Calculated properties

crystal, system, theory, remark, +1/0 CTL referenced to the VBM of amorphous Si3N4 [eV]
N dangling bond (backed by two Si) near the interface of SiO2 on Si3N4 (model 2), 0.9 Å into the amorphous Si3N4 from interface 2, DFT-HSE06, one site in one model; one charge is only metastable; the glass itself may hold the carrier; the defect moves or rebonds away from this site; this method missed its lab check, -0.36